Crystal	Space group	Case	Functional	Remark	Effective mass of electrons [m₀]
K3Na2AuO2Te	P-4m2	-2% biaxial strain in the (001) plane	r2SCAN+D4	-	1.03
RbLiPbF6	P312	-	GGA-PBEsol	-	1.13
sodium octafluorotantalate	C2/c	biaxial ε∥ = -2%, (100) plane	GGA-PBEsol	doubtful	7.26
Ca3CdS4	Pmmm	-	GGA-PBEsol	-	0.26
Rb2KAu3Sb2	R-3m	-	r²SCAN	-	0.36
MnGe2SSe2	Imm2	-	r²SCAN	doubtful: the gap is so narrow that the bands may be inverted	0.26
Mg4SSe3	Amm2	-	HSE	-	0.23
BaAlGeH	P3m1	+1.5% axial strain in the [0001] direction	LDA	-	0.25
C28H30O2S2	P-1	-	rVV10	-	1.86
C5H3BrN2O2	P1	external pressure of 4 GPa	r2SCAN+D3(BJ)-ATM+SOC	-	1.71
RbK2Cu3P2	R-3m	-	HSE	-	0.41
Bi2WO6	Aea2	+2% biaxial strain in the (100) plane	HSE	-	1.01